Simulation summary

r²SCAN run on Ca2YTaN4 [P2/m] finished: cohesive energy including spin-orbit coupling = 5.90 eV atom⁻¹
r²SCAN run on NbTaLi₂O₄ [P-6m2, hexagonal] finished: cohesive energy including spin-orbit coupling = 6.14 eV atom⁻¹
r2SCAN+rVV10 run on NH4OsCl6 [P-1] finished: cohesive energy including spin-orbit coupling = 3.24 eV atom⁻¹
r²SCAN run on HfSc₂K₂S₆ [C2/m, monoclinic] finished: cohesive energy including spin-orbit coupling = 5.04 eV atom⁻¹
r²SCAN run on Pt₃Cu₂O₈ [P-1, triclinic] finished: cohesive energy including spin-orbit coupling = 4.15 eV atom⁻¹
r2SCAN+rVV10 run on C₁₀H₉Cl₄N₃Pt [P2₁/m, monoclinic] finished: cohesive energy including spin-orbit coupling = 4.77 eV atom⁻¹
r²SCAN run on IrRb₃O₆ [P4/mnc, tetragonal] finished: cohesive energy including spin-orbit coupling = 3.65 eV atom⁻¹
r²SCAN run on HfCaF₆ [Cmme, orthorhombic] finished: cohesive energy including spin-orbit coupling = 5.82 eV atom⁻¹
r2SCAN+rVV10 run on C₇H₅ClO₂Os [P2₁/c, monoclinic] finished: cohesive energy including spin-orbit coupling = 5.31 eV atom⁻¹
r2SCAN+rVV10 run on IrPCl2 [P3m1] finished: cohesive energy including spin-orbit coupling = 4.12 eV atom⁻¹
r2SCAN+rVV10 run on Ta₂Rb₃NCl₁₀ [I4/mmm, tetragonal] finished: cohesive energy including spin-orbit coupling = 4.18 eV atom⁻¹
r²SCAN run on IrK₂H₆ [Fm-3m, cubic] finished: cohesive energy including spin-orbit coupling = 2.69 eV atom⁻¹